Calculated properties

According to r²SCAN on HSE06 geometries, Zr on the Si site in α-quartz silicon dioxide (charge -1, spin 1/2, about C2 symmetry, nucleus: O with 2 Si at 1.61 to 1.63 Å, 3.42 Å from the atom with the most spin, mean of 2 alike) (remark: a lower, rearranged state exists) has a quadrupolar coupling constant χ of oxygen-17 of -5.08 MHz and a site spin magnetisation (Voronoi-cell integration) of 0.007 electrons.

According to r²SCAN+rVV10, polar orthorhombic (Pca21) Hf0.5Zr0.5O2 with Sr on 9.38% of the cation sites and compensating vacancies on 4.69% of the O sites (stress-free, one quasi-random Zr15Hf14Sr3O61 cell, single domain, axis 1 the long one and 3 along the polarization as counted from fluorite) has a frozen-ion piezoelectric constant e33 of 0.47 C/m2, an e33 − e33^(0), with e33^(0) the clamped-ion term of -1.74 C/m2 and a clamped-ion C33 of 407 GPa.

At the DFT-r2SCAN level, HfO2 in the tetragonal P42/nmc structure with Yb replacing 12.5% of the cations, charge-balanced by vacancies on 3.12% of the O sites (σ = 0, single SQS configuration, Hf28Yb4O62) (remark: not checked against measurements; the tetragonal cell is distorted, and is tetragonal only on average) shows a min(apc, bpc, cpc) of 5.115 angstrom, a bpc (apc ≤ bpc ≤ cpc) of 5.117 angstrom and a longest pseudocubic axis of 5.123 angstrom.

At the DFT-r2SCAN level, RuAl (ruthenium aluminide) (Pm-3m) (compression ∥ [100], all other σij = 0) shows a transverse strain ε⊥ orthogonal to [010] and the load under an applied compressive strain of 12% of 4.1 %, a transverse strain ε⊥ orthogonal to [010] and the load under an applied compressive strain of 14% of 5.0 % and a transverse strain ε⊥ orthogonal to [010] and the load under an applied compressive strain of 16% of 6.1 %.

According to transition-state theory on HSE06-D3(BJ)//r²SCAN+rVV10, triethylaluminium adsorbed on amorphous Si3N4 with 4.3 NH2 and 4.3 NH per nm² (1.16 nm² cell) (remark: not checked against measurements; one patch of a glass that a learned potential made; the slab has a lower form) has an activation energy of non-dissociative desorption at 250 °C (Arrhenius) of 1.84 eV, a lg(k_des/s⁻¹), molecular desorption, T = 150 °C of -2.4, a lg(k_des/s⁻¹), molecular desorption, T = 250 °C of 1.8, a lg(k_des/s⁻¹), molecular desorption, T = 350 °C of 4.6 and a lg(k_des/s⁻¹), molecular desorption, T = 450 °C of 6.7.

At the scalar-relativistic CCSD(T) level, a free pair of neutral beryllium and arsenic atoms (lowest state found, E(AB) − E(A) − E(B)) (remark: not checked against measurements) shows a two-body interaction energy at 0.8 Å separation of 65.43 eV, a two-body interaction energy at 0.9 Å separation of 43.11 eV, a two-body interaction energy at 1 Å separation of 29.16 eV, a two-body interaction energy at 1.1 Å separation of 19.80 eV, a two-body interaction energy at 1.2 Å separation of 13.24 eV and a two-body interaction energy at 1.3 Å separation of 8.663 eV.

According to rev-vdW-DF2, the band of the N-H stretch of hydrogen-bonded NH bonded to Al and Hf (one mode per cell) at the reacting site after the step N-H* + HfCl4 → N-HfCl3* + HCl on AlN(10-10), with one NH2 on each top Al and one H on each top N (0.9 nm² cell) (remark: the product may have lower forms) has an average length of the stretching bonds of 1.046 angstrom.

At the PBEsol on r²SCAN geometries level, an extra Mo atom in amorphous Nb2O5 (mean over cells' lowest sites) (remark: not checked against measurements; a learned potential made the glass) shows a (6+/5+) transition level above the valence band of 1.85 eV, a (5+/2+) transition level above the valence band of 2.24 eV, a (2+/1+) double donor level above the valence band of 2.27 eV and a (1+/0) donor level above the valence band of 2.46 eV.

According to r²SCAN-D4//ωB97X-D3(BJ), gaseous Fe(allyl)2 (name: bis(allyl)iron) (remark: not checked against measurements; a ground state's spin is unsure) has an EA_adiab of 0.22 eV and a vertical electron detachment energy of the anion of 1.39 eV.

At the PBEsol on HSE06 geometries level, N on O's site in cubic Y2O3 (Ia-3) (charge +2, spin 1/2, about C1 symmetry, nucleus: Y with 6 O at 2.16 to 2.56 Å, 3.43 Å from the atom with the most spin, mean of 2 alike) (remark: the isotropic part lacks core polarization) shows a ⁸⁹Y Fermi contact coupling a_iso of -5.38 MHz and an A_dip(⁸⁹Y) (A∥ = A_iso + 2A_dip) of -1.02 MHz.

At the DFT-HSE06 level, polar orthorhombic (Pca21) Hf0.5Zr0.5O2 with Sb on 18.8% of the cation sites and compensating vacancies on 4.69% of the O sites (stress-free, one quasi-random Hf13Zr13Sb6O61 cell) (remark: not checked against measurements) shows a calculated electronic band gap (counting any defect levels) of 3.54 eV.

According to DD-r²SCAN, Ir on the Hf site in baddeleyite-type hafnia (M_tot = 1 μ_B at q = 0, M_tot = 0 μ_B at q = -1) (remark: the host also self-traps holes; such barriers missed their lab check, and real ones can be far lower) has a Marcus activation energy for hole capture by the defect in charge state -1 of 1.31 eV.

At the DFT-r2SCAN level, Ga-Gd co-doped wurtzite AlN with 8.33% Ga and 8.33% Gd on the cation sites (unstressed single-domain crystal, disorder represented by a single Al40Ga4Gd4N48 quasirandom cell) (remark: the same calculation in r2SCAN+rVV10 missed its lab check) shows a piezoelectric tensor component d33 of 5.8 pm/V, a piezoelectric tensor component d31 of -2.5 pm/V, a piezoelectric tensor component d15 of -3.6 pm/V and an effective piezoelectric coefficient d33,f of a clamped film along c of 4.25 pm/V.

At the r²SCAN ΔSCF on r²SCAN+rVV10 geometries level, an Al atom (bonded to 3 C, and to 3 Cu of the surface) of intact adsorbed AlMe3 on clean Cu(111) (1.14 nm⁻² coverage) (remark: its lab check passed, but had no case like this; its calibration, in a metal, may not carry over) shows an Al 2p3/2 binding energy (referenced to the Fermi level, calibrated to one measured line) of 72.28 eV.

According to DFT-r2SCAN, the P6₃mc phase of ZnO with 2.08% of its zinc atoms replaced by gallium (8.8×10²⁰ cm⁻³) (regularly spaced neutral dopants, constrained to the pristine r2SCAN cell) (remark: the same calculation in HSE06 missed its lab check) has a change in optical m* on switching on spin-orbit coupling for the pristine host in the rigid-band approximation (RBA) at the same n-type carrier density of 0.0 %.

At the r²SCAN+rVV10 level, wurtzite AlN with Mg on 25% of the cation sites and Zr on 25% of the cation sites (stress-free, one quasi-random Al24Mg12Zr12N48 cell) shows an average effective coordination number of Al of 3.9, a mean bond length at Al sites of 1.906 angstrom, an average effective coordination number of Mg of 3.9, a mean bond length at Mg sites of 2.079 angstrom, an average effective coordination number of Zr of 4.0 and a mean bond length at Zr sites of 2.073 angstrom.

At the DFT-r2SCAN level, a Zn atom (bonded to 4 O; to 3 O without the defect; 2.38 Å from the defect) at interstitial H (charge -1; as a hydroxyl; nearest metals Zn at 2.4 Å, Zn at 2.5 Å, Zn at 2.6 Å, In at 3.1 Å and Ga at 3.3 Å) in low-density amorphous structure of InGaZnO4 at 5.24 grams per cubic centimetre (remark: such values missed their lab check; a learned potential made the glass; metals trap two of the electrons, and in HSE06 such forms are almost never as stable as charge +1; includes a lasting rearrangement of the glass) shows a nuclear quadrupole coupling constant C_Q of ⁶⁷Zn of 14.6 MHz and an EFG asymmetry parameter η of 0.32.

At the DFT-HSE06 level, Sb on Al's site in α-Al2O3 (R-3c) (charge -2, Sb relaxed off the site) shows a d(Sb–O) for the 3 closest O neighboring Sb or its starting site of 2.08 angstrom, a longitudinal force constant between Sb and each of the 3 nearest O atoms neighboring it or its starting site of 11.1 eV/Å², a distance r(Sb–O) to the 4th–6th closest O (counting the neighbours of Sb and those of its starting position) of 2.76 angstrom and a Sb–O bond-stretching force constant (4th to 6th closest O atoms among the neighbours of Sb and of its original site) of 2.4 eV/Å².

According to RPBE//rev-vdW-DF2, IrO(acac)* dissociation to Ir(acac)* + O* on the (111) surface of iridium (acac: acetylacetonate) (remark: the top lies below the separated reactants or products) has a forward activation barrier from the adsorbed reactant of 0.30 eV.

According to RPBE//r²SCAN+rVV10, the reaction SiMe2(NMe2)2 → SiMe2(NMe2)* + NMe2* (with further changes of bonds; SiMe2(NMe2)2 = bis(dimethylamino)dimethylsilane) on bare C54-TiSi2(001) slab (supercell area of 1.57 nm²) (remark: r2SCAN+rVV10 missed its lab check on barriers; a lower path may exist; other bonds change too; the slab has a lower form) has a barrier height measured from the adsorbed state of 0.66 eV and a saddle-point energy relative to the isolated reactants of 1.15 eV.

At the DFT-r2SCAN level, Ru (ruthenium metal) (P6_3/mmc) (under [2-1-10] uniaxial tensile stress) shows an effective elastic modulus of the slowest sound wave at tensile strain ε = 10% of 62.2 GPa.

According to PBEsol ΔSCF on r²SCAN+rVV10 geometries, a Si atom (in C2H6Si; bonded to 2 C, and to 2 Co of the surface) of the adsorbed product of the step SiMe3* → SiMe2* + Me* (earlier: SiMe3(NMe2) dissociates at its bond to NMe2) on clean Co(0001) (1.19 nm⁻² coverage) (remark: its lab check passed, but had no case like this; the product may have lower forms) has a Si 2p3/2 binding energy (referenced to the Fermi level, calibrated to one measured line) of 99.30 eV.

At the RPBE on r²SCAN geometries level, Au substituted at the Pd position in non-crystalline Pd78Cu6Si16 (unweighted average over sites) (remark: not checked against measurements; a learned potential made the glass) shows a substitution energy relative to bulk Au and bulk Pd of 0.31 eV.

At the harmonic transition-state theory on optB88-vdW//rev-vdW-DF2 level, the reaction Cu(acac)2* → Cu(acac)* + acac* on Al-terminated θ-CuAl2(001) precovered with 5.5 C2H5 per nm² (1.83 nm² cell, acac: acetylacetonate) (remark: the same calculation in rev-vdW-DF2 missed its lab check on clean surfaces' barriers; the surface itself rearranges; the layer rearranges into a higher form than its reference, and a lower one may exist; getting through the layer probably has a higher barrier; may be too fast, as any rise to the separated fragments isn't counted) shows a log10 of the reactive sticking coefficient at 300 °C, neglecting site blocking by the layer of -0.1.